Calculated properties

1. single O atom inserted into amorphous Ir₄₅Ta₅₅, in one cell, at the most stable site, with nearby atoms Ta 2.10, Ta 2.12, Ta 2.12, Ta 2.29, Ta 2.34 Å away, without zero-point energy: r2SCAN (remark: not checked against measurements; a learned potential made the glass) solution energy per atom at the most stable site relative to triplet O₂ gas -4.01 eV
2. single C atom inserted into amorphous TaN, in one cell, at the most stable site, with nearby atoms Ta 2.11, Ta 2.16, Ta 2.16, Ta 2.19, Ta 2.27, Ta 2.31 Å away, without zero-point energy: RPBE on rescaled r2SCAN geometries (remark: not checked against measurements; a most stable site has a host atom moved to another place, and a lower one may have been missed; a learned potential made the glass) solution energy at the most stable site (per atom, from diamond) -0.54 eV
3. single F atom inserted into amorphous WSi₂, in one cell, at the most stable site, with nearby atoms Si 1.68, Si 2.22, W 2.81 Å away, without zero-point energy: r2SCAN (remark: not checked against measurements; a cell of the glass isn't fully settled; a learned potential made the glass) lowest site solution energy per atom referenced to gaseous F₂ -2.15 eV
4. single N atom inserted into amorphous Ti₄₂Si₈N₅₀, averaged over cells, excluding ZPE: PBEsol on rescaled r2SCAN geometries (remark: not checked against measurements; the glass itself settled at a site, which makes this unsure; a most stable site has a host atom moved to another place, and a lower one may have been missed; a learned potential made the glass) lowest site solution energy per atom referenced to gaseous N₂ -2.22 eV
5. single H atom inserted into amorphous WN, single structural model, most stable position, neighboring nitrogen atoms at 1.03, 2.32 and 2.38 Å, no zero-point correction: r2SCAN (remark: not checked against measurements; a learned potential made the glass) lowest site solution energy per atom referenced to gaseous H₂ -0.38 eV
6. single O atom inserted into amorphous WSi₂, averaged over cells, excluding ZPE: PBEsol on rescaled r2SCAN geometries (remark: not checked against measurements; the glass itself settled at a site, which makes this unsure; a learned potential made the glass) solution energy per atom at the most stable site relative to triplet O₂ gas -2.86 eV
7. single C atom inserted into amorphous Ru₅₀Ta₅₀, in one cell, at the most stable site, with nearby atoms Ru 2.11, Ta 2.13, Ru 2.15, Ta 2.15, Ta 2.19, Ta 2.26 Å away, without zero-point energy: PBEsol on rescaled r2SCAN geometries (remark: not checked against measurements; a learned potential made the glass) solution energy at the most stable site (per atom, from diamond) -0.85 eV
8. single O atom inserted into amorphous Ta₅₀N₃₂O₁₈, single cell, lowest-energy site, Ta neighbors at 1.95, 2.05, 2.19 and 2.44 Å, no ZPE: r2SCAN (remark: not checked against measurements; a learned potential made the glass) solution energy per atom at the most stable site relative to triplet O₂ gas -4.02 eV
9. single N atom inserted into amorphous TiSi, in one cell, at the most stable site, with nearby atoms Si 1.85, Ti 2.08, Ti 2.09, Ti 2.10, Ti 2.14, Ti 2.16 Å away, without zero-point energy: r2SCAN (remark: not checked against measurements; a learned potential made the glass) lowest site solution energy per atom referenced to gaseous N₂ -2.38 eV
10. single O atom inserted into amorphous TaC, single structural model, most stable position, neighboring tantalum atoms at 1.98, 2.12 and 2.25 Å, no zero-point correction: PBEsol on rescaled r2SCAN geometries (remark: not checked against measurements; the glass itself settled at a site, which makes this unsure; a most stable site has a host atom moved to another place, and a lower one may have been missed; a learned potential made the glass) solution energy per atom at the most stable site relative to triplet O₂ gas -4.14 eV
11. an extra H atom in amorphous Ru50Ta50, in one cell, at the most stable site, with nearby atoms Ta 1.96, Ta 1.96, Ta 1.98, Ta 1.98 Å away, without zero-point energy: RPBE on rescaled r2SCAN geometries (remark: the same calculation in r2SCAN missed its lab check on diffusion barriers; a learned potential made the glass) lowest site solution energy per atom referenced to gaseous H₂ -0.14 eV
12. an extra O atom in amorphous Ru72B28, mean over cells, without zero-point energy: r2SCAN (remark: not checked against measurements; a learned potential made the glass) solution energy per atom at the most stable site relative to triplet O₂ gas -0.65 eV
13. an extra C atom in amorphous Ta36Si14N50, in one cell, at the most stable site, with nearby atoms Si 1.78, Si 1.81, Ta 2.12, Ta 2.12 Å away, without zero-point energy: PBEsol on rescaled r2SCAN geometries (remark: not checked against measurements; a learned potential made the glass) solution energy at the most stable site (per atom, from diamond) 0.51 eV
14. single Cl atom inserted into amorphous MoN, averaged over cells, excluding ZPE: RPBE on rescaled r2SCAN geometries (remark: not checked against measurements; a site's energy may be too low, if the glass itself settled; a most stable site has a host atom moved to another place, and a lower one may have been missed; the glass itself settled at a site, which makes this unsure; a learned potential made the glass) lowest site solution energy per atom referenced to gaseous Cl₂ -0.11 eV
15. single F atom inserted into amorphous W₂N, in one cell, at the most stable site, with nearby atoms W 2.14, W 2.29, N 2.39, W 2.51, W 2.61, W 2.70 Å away, without zero-point energy: PBEsol on rescaled r2SCAN geometries (remark: not checked against measurements; a cell of the glass isn't fully settled; a most stable site has a host atom moved to another place, and a lower one may have been missed; a learned potential made the glass) lowest site solution energy per atom referenced to gaseous F₂ -2.72 eV
16. single H atom inserted into amorphous Ta₂N, single structural model, most stable position, neighboring tantalum atoms at 1.96, 1.97 and 2.02 Å, no zero-point correction: r2SCAN (remark: not checked against measurements; a learned potential made the glass) lowest site solution energy per atom referenced to gaseous H₂ -0.49 eV
17. an extra Cl atom in amorphous Ti37Al27C36, in one cell, at the most stable site, with nearby atoms Ti 2.45, Ti 2.48, Ti 2.57 Å away, without zero-point energy: PBEsol on rescaled r2SCAN geometries (remark: not checked against measurements; a site's energy may be too low, if the glass itself settled; a most stable site has a host atom moved to another place, and a lower one may have been missed; a learned potential made the glass) lowest site solution energy per atom referenced to gaseous Cl₂ -0.56 eV
18. single N atom inserted into amorphous W₂N, in one cell, at the most stable site, with nearby atoms W 2.10, W 2.12, W 2.12, W 2.16, W 2.21, W 2.22 Å away, without zero-point energy: r2SCAN (remark: not checked against measurements; a learned potential made the glass) lowest site solution energy per atom referenced to gaseous N₂ -1.46 eV
19. an extra O atom in amorphous WN, in one cell, at the most stable site, with nearby atoms W 1.99, W 2.11, W 2.17, W 2.18 Å away, without zero-point energy: r2SCAN (remark: not checked against measurements; a learned potential made the glass) solution energy per atom at the most stable site relative to triplet O₂ gas -2.34 eV
20. an extra H atom in amorphous Ti60Ni40, in one cell, at the most stable site, with nearby atoms Ti 1.85, Ti 1.87, Ti 1.89, Ti 1.89 Å away, without zero-point energy: r2SCAN (remark: this method missed its lab check on diffusion barriers; a learned potential made the glass) lowest site solution energy per atom referenced to gaseous H₂ -0.78 eV
21. single O atom inserted into amorphous Al₆₀Ti₄₀, in one cell, at the most stable site, with nearby atoms Ti 1.95, Ti 1.95, Ti 1.98, Ti 2.16, Ti 2.19 Å away, without zero-point energy: PBEsol on rescaled r2SCAN geometries (remark: not checked against measurements; a learned potential made the glass) solution energy per atom at the most stable site relative to triplet O₂ gas -4.77 eV
22. single Cl atom inserted into amorphous Ti₄₂Si₈N₅₀, in one cell, at the most stable site, with nearby atoms Si 2.16, Ti 2.55, Ti 3.09 Å away, without zero-point energy: RPBE on rescaled r2SCAN geometries (remark: not checked against measurements; the glass itself settled at a site, which makes this unsure; a site's energy may be too low, if the glass itself settled; a most stable site has a host atom moved to another place, and a lower one may have been missed; a learned potential made the glass) lowest site solution energy per atom referenced to gaseous Cl₂ -1.40 eV
23. single F atom inserted into amorphous Ta₃₆Si₁₄N₅₀, in one cell, at the most stable site, with nearby atoms Ta 2.07, Ta 2.09, N 2.49 Å away, without zero-point energy: r2SCAN (remark: not checked against measurements; a learned potential made the glass) lowest site solution energy per atom referenced to gaseous F₂ -4.24 eV
24. single H atom inserted into amorphous Ni₅₀Zr₅₀, single cell, lowest-energy site, Zr neighbors at 2.03, 2.05, 2.11 and 2.12 Å, no ZPE: PBEsol on rescaled r2SCAN geometries (remark: the same calculation in r2SCAN missed its lab check on diffusion barriers; the glass itself settled at a site, which makes this unsure; a learned potential made the glass) lowest site solution energy per atom referenced to gaseous H₂ -0.95 eV
25. single O atom inserted into amorphous Ru₇₀Ta₃₀, in one cell, at the most stable site, with nearby atoms Ta 2.10, Ta 2.16, Ta 2.16, Ta 2.18, Ru 2.28 Å away, without zero-point energy: r2SCAN (remark: not checked against measurements; a most stable site has a host atom moved to another place, and a lower one may have been missed; a learned potential made the glass) solution energy per atom at the most stable site relative to triplet O₂ gas -2.84 eV
26. single N atom inserted into amorphous Ta₄N₅, single cell, lowest-energy site, Ta neighbors at 1.98, 1.99, 2.05 and 2.07 Å, no ZPE: PBEsol on rescaled r2SCAN geometries (remark: not checked against measurements; a learned potential made the glass) lowest site solution energy per atom referenced to gaseous N₂ -1.75 eV
27. single Cl atom inserted into amorphous TaN, in one cell, at the most stable site, with nearby atoms Ta 2.37, Ta 2.46, Ta 2.55, N 2.64, N 2.68 Å away, without zero-point energy: PBEsol on rescaled r2SCAN geometries (remark: not checked against measurements; the glass itself settled at a site, which makes this unsure; a most stable site has a host atom moved to another place, and a lower one may have been missed; a learned potential made the glass) lowest site solution energy per atom referenced to gaseous Cl₂ -0.39 eV
28. single N atom inserted into amorphous TaN, in one cell, at the most stable site, with nearby atoms Ta 2.05, Ta 2.07, Ta 2.16, Ta 2.22, Ta 2.34 Å away, without zero-point energy: PBEsol on rescaled r2SCAN geometries (remark: not checked against measurements; the glass itself settled at a site, which makes this unsure; a most stable site has a host atom moved to another place, and a lower one may have been missed; a learned potential made the glass) lowest site solution energy per atom referenced to gaseous N₂ -1.88 eV
29. an extra H atom in amorphous Ta36Si14N50, in one cell, at the most stable site, with nearby atoms Si 1.63, Ta 1.89, N 2.46 Å away, without zero-point energy: PBEsol on rescaled r2SCAN geometries (remark: not checked against measurements; a cell of the glass isn't fully settled; a learned potential made the glass) lowest site solution energy per atom referenced to gaseous H₂ -0.29 eV
30. single C atom inserted into amorphous TiSi, in one cell, at the most stable site, with nearby atoms Si 1.88, Ti 2.10, Ti 2.12, Ti 2.12, Ti 2.15, Ti 2.17 Å away, without zero-point energy: RPBE on rescaled r2SCAN geometries (remark: not checked against measurements; a learned potential made the glass) solution energy at the most stable site (per atom, from diamond) -0.82 eV
31. single Cl atom inserted into amorphous WN, in one cell, at the most stable site, with nearby atoms W 2.40, W 2.40, N 2.52, N 2.68, W 3.05 Å away, without zero-point energy: r2SCAN (remark: not checked against measurements; the glass itself settled at a site, which makes this unsure; a most stable site has a host atom moved to another place, and a lower one may have been missed; a learned potential made the glass) lowest site solution energy per atom referenced to gaseous Cl₂ 0.05 eV
32. single H atom inserted into amorphous Ti₃₅Al₁₅N₅₀, in one cell, at the most stable site, with nearby atoms Al 1.84, Ti 1.92, Ti 2.06 Å away, without zero-point energy: PBEsol on rescaled r2SCAN geometries (remark: not checked against measurements; a learned potential made the glass) lowest site solution energy per atom referenced to gaseous H₂ -0.71 eV